DFT results

We ran r2SCAN+rVV10 on Ag2CuSbO4 [P1] and found that its volume is 13.3 Å³ per atom.
We ran DFT-r2SCAN on BaSn2O5 [Immm] and found that its volume is 13.6 Å³ per atom.